Simulation summary

With HSE06, we obtain for Tc on Si's site in 4H-SiC in P63mc (in its lowest form at each charge) (remark: not checked against measurements) a P_min (q = -1, E_F at VBM), lowest principal value of the elastic dipole tensor P_ij (P > 0 for expansion) of 8.6 eV, an intermediate principal component of the defect elastic dipole in charge state -1, Fermi energy at the valence-band maximum, positive for a defect that expands the host of 8.6 eV and a largest principal value of the elastic dipole tensor in charge state -1 with the Fermi level at the VBM (positive for lattice expansion) of 12.4 eV.

Calculations on a gallium-on-indium antisite defect (GaIn) in IGZO in P2/m (cations ordered, energetically most favourable configuration at each charge) with DD-r2SCAN (remark: not checked against measurements) yield a lowest eigenvalue of the elastic dipole tensor in charge state 0 (positive for lattice expansion) of -12.0 eV, an intermediate eigenvalue of the elastic dipole tensor in charge state 0 (positive for lattice expansion) of -11.3 eV and a largest principal value of the elastic dipole tensor in charge state 0 (positive for lattice expansion) of -4.6 eV.

With DD-r2SCAN, we obtain for As on Ga's site next to O on As's site in zinc-blende GaAs in F-43m (in its lowest form at each charge) a P_min (q = +1, E_F at VBM), lowest principal value of the elastic dipole tensor P_ij (P > 0 for expansion) of -13.9 eV, an intermediate principal component of the defect elastic dipole in charge state +1, Fermi energy at the valence-band maximum, positive for a defect that expands the host of -13.9 eV and a largest principal value of the elastic dipole tensor in charge state +1 with the Fermi level at the VBM (positive for lattice expansion) of 6.2 eV.

With r²SCAN, we obtain for an iron-on-hafnium substitution (FeHf) in monoclinic hafnium dioxide (ground-state configuration in each charge state) (remark: the supercell may bias an open shell's anisotropy; not checked against measurements) a P_min (q = -1, E_F at VBM), lowest principal value of the elastic dipole tensor P_ij (P > 0 for expansion) of -6.3 eV, an intermediate principal component of the defect elastic dipole in charge state -1, Fermi energy at the valence-band maximum, positive for a defect that expands the host of -1.9 eV and a largest principal value of the elastic dipole tensor in charge state -1 with the Fermi level at the VBM (positive for lattice expansion) of 0.4 eV.

With r²SCAN, we obtain for a vanadium-on-lanthanum substitution in hexagonal lanthanum(III) oxide (ground-state configuration in each charge state) (remark: the supercell may bias an open shell's anisotropy; not checked against measurements) a P_min (q = +1, E_F at VBM), lowest principal value of the elastic dipole tensor P_ij (P > 0 for expansion) of -8.7 eV, an intermediate principal component of the defect elastic dipole in charge state +1, Fermi energy at the valence-band maximum, positive for a defect that expands the host of -7.9 eV and a largest principal value of the elastic dipole tensor in charge state +1 with the Fermi level at the VBM (positive for lattice expansion) of 3.4 eV.

With DD-r2SCAN, we obtain for the germanium-oxygen pair (GeC–OC) in carbon in Fd-3m (ground-state configuration in each charge state) a lowest eigenvalue of the elastic dipole tensor in charge state 0 (positive for lattice expansion) of 10.2 eV, an intermediate eigenvalue of the elastic dipole tensor in charge state 0 (positive for lattice expansion) of 33.4 eV and a largest principal value of the elastic dipole tensor in charge state 0 (positive for lattice expansion) of 65.4 eV.

With GGA-PBEsol, we obtain for a nitrogen-on-silicon substitution (NSi) in FeSi-type cobalt monosilicide (remark: not checked against measurements) a minimum principal component of the elastic dipole tensor (positive = expansive) of 0.1 eV, an intermediate eigenvalue of the elastic dipole tensor (positive for lattice expansion) of 0.1 eV and a highest principal component of the elastic dipole tensor, P_max (positive for expansion of the host) of 0.4 eV.

With r²SCAN, we obtain for a bismuth-on-titanium substitution (BiTi) in anatase titania in I41/amd (ground-state configuration in each charge state) (remark: not checked against measurements) a P_min (q = -1, E_F at VBM), lowest principal value of the elastic dipole tensor P_ij (P > 0 for expansion) of 22.8 eV, an intermediate principal component of the defect elastic dipole in charge state -1, Fermi energy at the valence-band maximum, positive for a defect that expands the host of 26.7 eV and a largest principal value of the elastic dipole tensor in charge state -1 with the Fermi level at the VBM (positive for lattice expansion) of 26.7 eV.

Calculations on interstitial potassium (K_i) in wurtzite gallium(III) nitride (in the lowest-energy configuration along its migration path) with r²SCAN (remark: not checked against measurements) yield a P_min (q = +1, E_F at VBM), lowest principal value of the elastic dipole tensor P_ij (P > 0 for expansion) of 23.3 eV, an intermediate principal component of the defect elastic dipole in charge state +1, Fermi energy at the valence-band maximum, positive for a defect that expands the host of 25.3 eV and a largest principal value of the elastic dipole tensor in charge state +1 with the Fermi level at the VBM (positive for lattice expansion) of 35.1 eV.

With DD-r2SCAN, we obtain for a silver-on-silicon substitution (AgSi) in low quartz (silicon dioxide) (ground-state configuration in each charge state) (remark: the supercell may bias an open shell's anisotropy; not checked against measurements) a lowest eigenvalue of the elastic dipole tensor in charge state 0 (positive for lattice expansion) of -1.9 eV, an intermediate eigenvalue of the elastic dipole tensor in charge state 0 (positive for lattice expansion) of 2.9 eV and a largest principal value of the elastic dipole tensor in charge state 0 (positive for lattice expansion) of 6.9 eV.

Calculations on a mercury-on-indium substitution (HgIn) in bixbyite indium sesquioxide (ground-state configuration in each charge state) with r²SCAN (remark: the supercell may bias an open shell's anisotropy; not checked against measurements) yield a lowest eigenvalue of the elastic dipole tensor in charge state 0 (positive for lattice expansion) of 3.0 eV, an intermediate eigenvalue of the elastic dipole tensor in charge state 0 (positive for lattice expansion) of 5.4 eV and a largest principal value of the elastic dipole tensor in charge state 0 (positive for lattice expansion) of 6.2 eV.

With DD-r2SCAN, we obtain for the hydrogen-hydrogen pair (H_i–H_i) in zincblende gallium(III) phosphide in F-43m (ground-state configuration in each charge state) (remark: not checked against measurements) a lowest eigenvalue of the elastic dipole tensor in charge state 0 (positive for lattice expansion) of 2.9 eV, an intermediate eigenvalue of the elastic dipole tensor in charge state 0 (positive for lattice expansion) of 3.6 eV and a largest principal value of the elastic dipole tensor in charge state 0 (positive for lattice expansion) of 3.6 eV.

Calculations on the vacancy-vacancy pair (VGe–VSi) in zincblende Si0.5Ge0.5 (ordered alloy, ground-state structure in each charge state) with DD-r2SCAN (remark: the spin is unsure; not checked against measurements) yield a P_min (q = -2, E_F at VBM), lowest principal value of the elastic dipole tensor P_ij (P > 0 for expansion) of -16.1 eV, an intermediate principal component of the defect elastic dipole in charge state -2, Fermi energy at the valence-band maximum, positive for a defect that expands the host of -16.1 eV and a largest principal value of the elastic dipole tensor in charge state -2 with the Fermi level at the VBM (positive for lattice expansion) of -9.5 eV.

Calculations on Ru on Cu's site in θ-CuAl2 in I4/mcm with r²SCAN (remark: not checked against measurements) yield a minimum principal component of the elastic dipole tensor (positive = expansive) of 2.1 eV, an intermediate eigenvalue of the elastic dipole tensor (positive for lattice expansion) of 2.9 eV and a highest principal component of the elastic dipole tensor, P_max (positive for expansion of the host) of 2.9 eV.

Calculations on interstitial bromine (Br_i) in β-silicon nitride (in the lowest-energy configuration along its migration path) with GGA-PBEsol (remark: not checked against measurements) yield a P_min (q = +1, E_F at VBM), lowest principal value of the elastic dipole tensor P_ij (P > 0 for expansion) of 3.0 eV, an intermediate principal component of the defect elastic dipole in charge state +1, Fermi energy at the valence-band maximum, positive for a defect that expands the host of 8.9 eV and a largest principal value of the elastic dipole tensor in charge state +1 with the Fermi level at the VBM (positive for lattice expansion) of 16.9 eV.

Calculations on interstitial carbon (C_i) in diamond-cubic germanium in Fd-3m (ground-state configuration in each charge state) with DD-r2SCAN yield a P_min (q = +1, E_F at VBM), lowest principal value of the elastic dipole tensor P_ij (P > 0 for expansion) of -2.1 eV, an intermediate principal component of the defect elastic dipole in charge state +1, Fermi energy at the valence-band maximum, positive for a defect that expands the host of 7.7 eV and a largest principal value of the elastic dipole tensor in charge state +1 with the Fermi level at the VBM (positive for lattice expansion) of 14.9 eV.

Calculations on a phosphorus-on-titanium substitution (PTi) in C54 titanium disilicide with GGA-PBEsol (remark: not checked against measurements) yield a minimum principal component of the elastic dipole tensor (positive = expansive) of -4.8 eV, an intermediate eigenvalue of the elastic dipole tensor (positive for lattice expansion) of 7.3 eV and a highest principal component of the elastic dipole tensor, P_max (positive for expansion of the host) of 8.5 eV.

With r²SCAN, we obtain for the lithium-hydrogen pair (Li_Zn–H_i) in wurtzite zinc(II) oxide (ground-state configuration in each charge state) (remark: not checked against measurements) a lowest eigenvalue of the elastic dipole tensor in charge state 0 (positive for lattice expansion) of 1.6 eV, an intermediate eigenvalue of the elastic dipole tensor in charge state 0 (positive for lattice expansion) of 1.6 eV and a largest principal value of the elastic dipole tensor in charge state 0 (positive for lattice expansion) of 2.1 eV.

Calculations on B on Si's site next to a vacancy of Si in diamond cubic Si in Fd-3m (in the lowest form on its migration path) with r²SCAN (remark: a rival form or path lies close; this method missed its lab check) yield a P_min (q = -1, E_F at VBM), lowest principal value of the elastic dipole tensor P_ij (P > 0 for expansion) of -14.7 eV, an intermediate principal component of the defect elastic dipole in charge state -1, Fermi energy at the valence-band maximum, positive for a defect that expands the host of -14.7 eV and a largest principal value of the elastic dipole tensor in charge state -1 with the Fermi level at the VBM (positive for lattice expansion) of -8.4 eV.

Calculations on a cobalt-on-zirconium substitution (CoZr) in monoclinic zirconium oxide (ground-state configuration in each charge state) with DD-r2SCAN (remark: the supercell may bias an open shell's anisotropy; not checked against measurements) yield a lowest eigenvalue of the elastic dipole tensor in charge state 0 (positive for lattice expansion) of -7.8 eV, an intermediate eigenvalue of the elastic dipole tensor in charge state 0 (positive for lattice expansion) of -3.3 eV and a largest principal value of the elastic dipole tensor in charge state 0 (positive for lattice expansion) of 2.2 eV.

With DD-r2SCAN, we obtain for bismuth at the aluminum position in α-Al₂O₃ (lowest-energy structure taken separately for each charge) (remark: not checked against measurements) a lowest eigenvalue of the elastic dipole tensor in charge state 0 (positive for lattice expansion) of 18.7 eV, an intermediate eigenvalue of the elastic dipole tensor in charge state 0 (positive for lattice expansion) of 33.8 eV and a largest principal value of the elastic dipole tensor in charge state 0 (positive for lattice expansion) of 33.8 eV.

With r²SCAN, we obtain for the vacancy-vacancy pair (VO–VO) in rutile germanium oxide in P42/mnm (ground-state configuration in each charge state) (remark: the supercell may bias an open shell's anisotropy; not checked against measurements) a P_min (q = +1, E_F at VBM), lowest principal value of the elastic dipole tensor P_ij (P > 0 for expansion) of -5.0 eV, an intermediate principal component of the defect elastic dipole in charge state +1, Fermi energy at the valence-band maximum, positive for a defect that expands the host of 10.5 eV and a largest principal value of the elastic dipole tensor in charge state +1 with the Fermi level at the VBM (positive for lattice expansion) of 12.4 eV.

With r²SCAN, we obtain for interstitial magnesium (Mg_i) in wurtzite aluminum nitride in P63mc (in the lowest-energy configuration along its migration path) (remark: a rival form or path lies close; not checked against measurements) a P_min (q = +2, E_F at VBM), lowest principal value of the elastic dipole tensor P_ij (P > 0 for expansion) of 8.1 eV, an intermediate principal component of the defect elastic dipole in charge state +2, Fermi energy at the valence-band maximum, positive for a defect that expands the host of 8.1 eV and a largest principal value of the elastic dipole tensor in charge state +2 with the Fermi level at the VBM (positive for lattice expansion) of 20.6 eV.

With GGA-PBEsol, we obtain for N on O's site next to a vacancy of O in MgO in Fm-3m (in the lowest form on its migration path) (remark: a rival form or path lies close; not checked against measurements) a P_min (q = +1, E_F at VBM), lowest principal value of the elastic dipole tensor P_ij (P > 0 for expansion) of 5.1 eV, an intermediate principal component of the defect elastic dipole in charge state +1, Fermi energy at the valence-band maximum, positive for a defect that expands the host of 8.1 eV and a largest principal value of the elastic dipole tensor in charge state +1 with the Fermi level at the VBM (positive for lattice expansion) of 8.5 eV.